DFT results

Calculations on perovskite TaKO₃ (initialized in the R3c phase) with r2SCAN+rVV10 (remark: doubtful: it includes the strain energy of another functional's geometry) yield a ΔE (vs. Pnma phase) of -308.2 meV/atom.
With DFT-r2SCAN, we obtain for PbCsBr₃ [Amm2, #38] (remark: doubtful: it includes the strain energy of another functional's geometry) a ΔE (vs. Pnma phase) of 7.73 meV/atom.
Calculations on SnS [F-43m] with r2SCAN+rVV10 yield a ΔE (vs. Pnma phase) of 439.6 meV/atom.
Calculations on MnLiPO₄ [R3̄, #148] with PET-OMat-S (machine-learned potential) (remark: not the ground state) yield a ΔE (vs. Pnma phase) of 80.56 meV/atom.
Calculations on PtSi [P6₃mc, #186] with SCAN (remark: doubtful: it includes the strain energy of another functional's geometry) yield a ΔE (vs. Pnma phase) of 320.7 meV/atom.
Calculations on cubic ZrSrO₃ with LAK (remark: doubtful: it includes the strain energy of another functional's geometry) yield a ΔE (vs. Pnma phase) of 48.45 meV/atom.
With MACE-MPA-0 (machine-learned potential), we obtain for rock-salt SnSe (remark: doubtful: it includes the strain energy of another functional's geometry) a ΔE (vs. Pnma phase) of 4.48 meV/atom.
With SevenNet-l3i5 (machine-learned potential), we obtain for CoAs [P6₃mc, #186] a ΔE (vs. Pnma phase) of 330.0 meV/atom.
With MACE-MPA-0 (machine-learned potential), we obtain for TaLiO₃ [P4/mbm, #127] a ΔE (vs. Pnma phase) of -20.33 meV/atom.
Calculations on SnPd [Pm3̄m, #221] with PET-OMat-S (machine-learned potential) yield a ΔE (vs. Pnma phase) of 157.6 meV/atom.
With DFT (LDA), we obtain for tetragonal SnSrO₃ (remark: doubtful: it includes the strain energy of another functional's geometry) a ΔE (vs. Pnma phase) of 11.38 meV/atom.
With DFT-PBEsol, we obtain for hexagonal AlYO₃ a ΔE (vs. Pnma phase) of 110.0 meV/atom.
With PET-OMat-S (machine-learned potential), we obtain for CaCo2O4 [Cmcm] a ΔE (vs. Pnma phase) of 64.14 meV/atom.
Calculations on ThSi [P63/mmc] (started as wurtzite) with WC (remark: doubtful: it includes the strain energy of another functional's geometry) yield a ΔE (vs. Pnma phase) of 602.8 meV/atom.
Calculations on NiGe [P63/mmc] with RPBE (remark: doubtful: it includes the strain energy of another functional's geometry) yield a ΔE (vs. Pnma phase) of 30.64 meV/atom.
With DFT-PBEsol, we obtain for tetragonal SrHfO3 [I4/mcm] a ΔE (vs. Pnma phase) of 6.20 meV/atom.
With DFT-PBEsol, we obtain for BaH₂ [Fm3̄m, #225] a ΔE (vs. Pnma phase) of 53.84 meV/atom.
With DFT-PBEsol, we obtain for CaF₂ [Pmc2₁, #26] a ΔE (vs. Pnma phase) of 148.1 meV/atom.
With revPBE, we obtain for hexagonal CaH₂ (remark: doubtful: it includes the strain energy of another functional's geometry) a ΔE (vs. Pnma phase) of 63.08 meV/atom.
With SevenNet-l3i5 (machine-learned potential), we obtain for Mg₂SiO₄ [Fd3̄m, #227] a ΔE (vs. Pnma phase) of 70.07 meV/atom.
Calculations on hexagonal HgO [P3121] with SevenNet-l3i5 (machine-learned potential) (remark: doubtful: it includes the strain energy of another functional's geometry) yield a ΔE (vs. Pnma phase) of 4.50 meV/atom.
Calculations on GeF₂ [P4₂/mnm, #136] with DFT (LDA) (remark: doubtful: it includes the strain energy of another functional's geometry) yield a ΔE (vs. Pnma phase) of 127.8 meV/atom.
With r2SCAN+rVV10, we obtain for rock-salt GeSe (remark: doubtful: it includes the strain energy of another functional's geometry) a ΔE (vs. Pnma phase) of 48.89 meV/atom.
Calculations on NiSi [P6₃/mmc, #194] with DFT-r2SCAN (remark: doubtful: it includes the strain energy of another functional's geometry) yield a ΔE (vs. Pnma phase) of 98.11 meV/atom.
With DFT-PBE, we obtain for NbP [P6₃/mmc, #194] (relaxed from the NiAs structure type) (remark: doubtful: it includes the strain energy of another functional's geometry) a ΔE (vs. Pnma phase) of -84.41 meV/atom.
Calculations on ZrSi [F4̄3m, #216] with DFT-r2SCAN (remark: doubtful: it includes the strain energy of another functional's geometry) yield a ΔE (vs. Pnma phase) of 1304 meV/atom.
With PET-MAD-S 1.6 (machine-learned potential), we obtain for cubic PbF₂ (CaF2-type starting structure) a ΔE (vs. Pnma phase) of -7.26 meV/atom.
With DFT (LDA), we obtain for GaYO₃ [C2/m, #12] (remark: doubtful: it includes the strain energy of another functional's geometry) a ΔE (vs. Pnma phase) of 178.6 meV/atom.
With PBE+D4, we obtain for BaCO₃ [R32, #155] (remark: doubtful: it includes the strain energy of another functional's geometry) a ΔE (vs. Pnma phase) of 58.81 meV/atom.
With PBE+U, we obtain for rutile TiO₂ (remark: doubtful: it includes the strain energy of another functional's geometry) a ΔE (vs. Pnma phase) of -94.86 meV/atom.
With MACE-MPA-0 (machine-learned potential), we obtain for calcite CaCO₃ a ΔE (vs. Pnma phase) of -12.06 meV/atom.
Calculations on BaCl₂ [P3̄m1, #164] with optB88-vdW (remark: doubtful: it includes the strain energy of another functional's geometry) yield a ΔE (vs. Pnma phase) of 168.7 meV/atom.